Ga2Al2PSb3 (Cm), (010) surface, 10.5 Å film | PET-MAD-S 1.6 (machine-learned potential) | surface energy σ: 0.61 J/m^2
Sc4PdIn3 (P4/mmm) | HSE06 (remark: doubtful: it includes the strain energy of another functional's geometry) | heat of formation: -0.65 eV per atom
Co4ZnMgS8 (F-43m), Cu_i^{0}, 28 atoms per supercell, pure elements as reference | r2SCAN+rVV10 | formation energy E_f: 1.72 eV
AlB3N4(11-20) (R3m), film thickness 4.0 Å | HSE06 | mean nearest-neighbor separation: 1.519 Å | geometric slab thickness excluding atomic radii: 3.144 Å | minimum interatomic distance: 1.441 Å